Computed values

Calculations on PF₃ adsorbed on Rh(111) with an Cl precoverage of 6.0 nm⁻² (A = 1.01 nm²) with rev-vdW-DF2 yield a minimum adsorbate–surface P–Rh distance of 2.15 Å and an intramolecular F–P bond length of the adsorbed species of 1.57 Å.